Computed values

We ran PBEsol on an adsorbed In monomer on Si(100)-(2×1) with one Cl at each end of every surface dimer (remark: the same calculation in r2SCAN+rVV10 missed its lab check on barriers) and found that its hopping barrier along the easiest diffusion direction is 0.444 eV and its activation energy for surface diffusion by hopping, second-lowest-barrier direction is 0.444 eV.

We ran r2SCAN on a substitutional Zn impurity at the C site (ZnC) in Ti3SiC2 (P6_3/mmc, No. 194) (remark: not checked against measurements) and found that its Zn impurity formation energy, referenced to bulk Zn and diamond is 5.09 eV.

We ran DLPNO-CCSD(T)/CBS//B3LYP-D4 plus ωB97M-V/SMD solvation on HF-mediated Si–N bond cleavage in the Si(NH2)2(OH)-NHSiH3 cluster model of SiN_x in water (associative attack at 1 molar etchant, with 2 more water molecules included explicitly) (remark: this method missed its lab check) and found that its Gibbs free energy of association of the separated reactants into the reactant complex at 25 °C is 4.4 kJ/mol, its ΔG of TS1 for Si-O bond formation at 25 °C with respect to the separate reactants is 24.2 kJ/mol, its G(first intermediate, adduct) − G(separated reactants) at 25 °C is 5.1 kJ/mol, its relative free energy at 25 °C of the adduct formed as the second intermediate, with the sum of the isolated reactants set to zero is -4.6 kJ/mol, its Gibbs free energy of the third intermediate (adduct) relative to the separated reactants at 25 °C is -28.9 kJ/mol and its Gibbs free energy of TS4 (Si–F bond formation) relative to the separated reactants at 25 °C is 11.8 kJ/mol.

We ran HSE06 on a substitutional Mg impurity at the Hf site adjacent to an O vacancy (MgHf–VO) in HfZrO4 (Pc, No. 7) (atomically ordered alloy, global-minimum geometry for each charge state q) (remark: the supercell may bias an open shell's anisotropy; not checked against measurements) and found that its minimum principal component of the elastic dipole tensor, charge state -1, Fermi level at the valence band maximum (positive for expansion) is -3.6 eV, its middle principal elastic dipole moment at charge -1, Fermi level at VBM (sign convention: positive expands the crystal) is 2.0 eV and its P_max(q = -1, EF = E_VBM), largest eigenvalue of the elastic dipole tensor (positive = expansion) is 4.2 eV.

We ran PBE0-D3(BJ)//ωB97X-D3(BJ) on the gas-phase ion-pair formation e⁻ + Ge(dmae)2 → Ge(dmae)⁺ + dmae⁻ + e⁻ (dmae: 2-dimethylaminoethoxo) (remark: not checked against measurements) and found that its thermodynamic energy threshold E_thr at 0 K is 7.60 eV.

We ran r2SCAN on interstitial Ir in amorphous ZnSnO3 (Fermi level at the middle of the band gap) (remark: not checked against measurements; a learned potential made the glass) and found that its thermodynamically stable charge state is 3 e.

We ran PBEsol on adsorbed atomic H on the (110) surface of W (Im-3m) (unreconstructed, with the step along [1-11], on the vicinal (5 4 -1) surface with terraces 11.6 Å wide, one H per 8.2 Å of step, with H in the terrace's middle, bonded to 3 W of the terrace) (remark: converged only to about 0.04 eV) and found that its change in work function (Φ − Φ_clean) is -0.03 eV.

When the surface reaction CH3C* → CH3* + C* on NiSi(010) with a mixed nickel/silicon termination (axes b < a < c) is calculated with r2SCAN+rVV10//rev-vdW-DF2 (remark: the same calculation in rev-vdW-DF2 missed its lab check; the barrier may be too low, as DFT didn't follow the whole path), the activation energy from the adsorbed reactant is 1.37 eV.